Simulation summary

crystal  case  theory  remark  reaction energy of the ligand's uptake [eV]
hexacoordinate site on the (100) face of ScF3  reaction Sc(acac)2* + F* + Hacac(g) → Sc(acac)3* + HF(g) at a top Sc atom (originally bonded to 6 F), surface area of 1.62 nm² per cell  ωB97M-V//r2SCAN+rVV10  not checked against measurements; a state may be metastable; crowded by its periodic images  0.97
amorphous HfO2 (6.7 F nm⁻²)  reaction HfI2* + F* + SiI4(g) → HfI3* + SiFI3(g) at a top Hf atom (originally bonded to 5 F and 1 O), surface area of 1.19 nm² per cell  rev-vdW-DF2//r2SCAN+rVV10  not checked against measurements; a state may be metastable; one patch of a glass that a learned potential made; the surface is metastable, as it has a lower form  0.02
amorphous HfF4  reaction HfCl3* + F* + SiCl4(g) → HfCl4* + SiFCl3(g) at a top Hf atom (originally bonded to 6 F), 1.39 nm² cell  RPBE//r2SCAN+rVV10  not checked against measurements; a state may be metastable; one site of one small amorphous model  0.42
(110) facet of MgF2  reaction Mg(HCOO)* + F* + HCOOH(g) → Mg(HCOO)2* + HF(g) at a top Mg atom (originally bonded to 5 F), surface area of 1.58 nm² per cell  HSE06-D3(BJ)//r2SCAN+rVV10  not checked against measurements; a state may be metastable  0.22
fivefold-coordinated site on the α-AlF3 (01-12) surface  reaction Al* + THF(g) → Al(THF)* at a top Al atom (originally bonded to 5 F), surface area of 1.92 nm² per cell  rev-vdW-DF2//r2SCAN+rVV10  not checked against measurements  -1.80
(010) facet of YF3  reaction Y* + TMEDA(g) → Y(TMEDA)* (TMEDA = tetramethylethylenediamine) at a top Y atom (originally bonded to 8 F), surface area of 1.66 nm² per cell  r2SCAN+rVV10  not checked against measurements  -1.37
surface-fluorinated α-Al2O3(0001), 15.3 F nm⁻²  reaction Al* + F* + H(Me2amd)(g) → Al(Me2amd)* + HF(g) (Me2amd = N,N'-dimethylacetamidinate) at a top Al atom (originally bonded to 3 O and 3 F), surface area of 1.37 nm² per cell  RPBE//r2SCAN+rVV10  not checked against measurements  1.76
β-ZrF4(100) with one additional formula unit of ZrF4  reaction ZrCl2* + F* + HCl(g) → ZrCl3* + HF(g) at the added Zr atom (originally bonded to 6 F), surface area of 1.54 nm² per cell  ωB97M-V//r2SCAN+rVV10  not checked against measurements  0.29
β-Si3N4(0001) with 6.0 F and 6.0 NH per nm²  reaction Si* + F* + Al(CH3)3(g) → Si(CH3)* + AlF(CH3)2(g) at a top Si atom (originally bonded to 3 N and 1 F), 1.50 nm² cell  r2SCAN+rVV10  not checked against measurements  -0.38
fluorinated β-Ga2O3 (010) surface with an F coverage of 11.6 nm⁻²  reaction Ga* + NH3(g) → Ga(NH3)* at a top Ga atom (originally bonded to 3 F and 2 O), surface area of 1.37 nm² per cell  HSE06-D3(BJ)//r2SCAN+rVV10  not checked against measurements; the surface is metastable, as it has a lower form  -2.16
ZnF2(110)  reaction ZnCl* + F* + HCl(g) → ZnCl2* + HF(g) at a top Zn atom (originally bonded to 5 F), 1.65 nm² cell  RPBE//r2SCAN+rVV10  not checked against measurements; a state may be metastable  0.03
amorphous form of AlOF  reaction AlBr2* + F* + HBr(g) → AlBr3* + HF(g) at a top Al atom (originally bonded to 4 F and 2 O), rebuilt surface geometry, in-plane cell area 1.39 nm²  RPBE//r2SCAN+rVV10  not checked against measurements; a state may be metastable; one site of one small amorphous model  1.28
F-covered monoclinic ZrO2(-111), 18.0 F atoms/nm²  reaction Zr(py)* + pyridine(g) → Zr(py)2* (py = pyridine) at a top Zr atom (originally bonded to already come out onto the surface, 6.4 Å from its site, and has 6 F), rebuilt surface geometry, in-plane cell area 1.33 nm²  HSE06-D3(BJ)//r2SCAN+rVV10  not checked against measurements; crowded by its periodic images; includes a rearrangement of the surface; the surface has many rebuilt forms, and lower ones may exist; the surface is metastable, as it has a lower form  -1.70
(001) facet of SnF4  reaction Sn* + F* + HCOOH(g) → Sn(HCOO)* + HF(g) at a top Sn atom (originally bonded to 6 F), surface area of 1.65 nm² per cell  ωB97M-V//r2SCAN+rVV10  not checked against measurements  0.00
bare bixbyite In2O3(111)  reaction In* + CF3COOH(g) → In(CF3COO)* + H* (on O) at a top In atom (originally bonded to 5 O), 1.78 nm² cell  r2SCAN+rVV10  not checked against measurements; a state may be metastable  -2.49
(10-14) facet of NiCl2  reaction Ni(Me2amd)* + Cl* + H(Me2amd)(g) → Ni(Me2amd)2* + HCl(g) (Me2amd = N,N'-dimethylacetamidinate) at a top Ni atom (originally bonded to 5 Cl), surface area of 1.44 nm² per cell  rev-vdW-DF2//r2SCAN+rVV10  not checked against measurements; its electronic state is in doubt  0.23
β-ZrF4(-111) surface  reaction Zr(acac)2* + F* + Sn(acac)2(g) → Zr(acac)3* + SnF(acac)(g) at a top Zr atom (originally bonded to 6 F), surface area of 1.80 nm² per cell  rev-vdW-DF2//r2SCAN+rVV10  not checked against measurements  -0.10
(10-14) facet of MgCl2  reaction Mg* + Cl* + Hacac(g) → Mg(acac)* + HCl(g) at a top Mg atom (originally bonded to 5 Cl), surface area of 1.56 nm² per cell  RPBE//r2SCAN+rVV10  not checked against measurements  0.37
bare wurtzite ZnO(10-10)  reaction Zn* + CH3OH(g) → Zn(OCH3)* + H* (on O) at a top Zn atom (originally bonded to 3 O), 1.34 nm² cell  HSE06-D3(BJ)//r2SCAN+rVV10  not checked against measurements; a state may be metastable  -1.21
amorphous form of GaF3  reaction Ga(acac)* + F* + Hacac(g) → Ga(acac)2* + HF(g) at a top Ga atom (originally bonded to 5 F), surface area of 1.39 nm² per cell  ωB97M-V//r2SCAN+rVV10  not checked against measurements; a state may be metastable; one site of one small amorphous model  -0.38
(01-12) facet of InF3  reaction In(OCH3)2* + F* + Si(CH3)3(OCH3)(g) → In(OCH3)3* + SiF(CH3)3(g) at a top In atom (originally bonded to 6 F), surface area of 1.17 nm² per cell  RPBE//r2SCAN+rVV10  not checked against measurements  0.09
F-covered monoclinic ZrO2(-111), 18.0 F atoms/nm²  reaction Zr* + F* + SiCl4(g) → ZrCl* + SiFCl3(g) at a top Zr atom (originally bonded to already come out onto the surface, 6.4 Å from its site, and has 6 F), rebuilt surface geometry, in-plane cell area 1.33 nm²  RPBE//r2SCAN+rVV10  not checked against measurements; the surface has many rebuilt forms, and lower ones may exist; the surface is metastable, as it has a lower form  -0.14
CoCl2(10-14)  reaction Co* + en(g) → Co(en)* (en = ethylenediamine) at a top Co atom (originally bonded to 5 Cl), 1.49 nm² cell  r2SCAN+rVV10  not checked against measurements  -1.95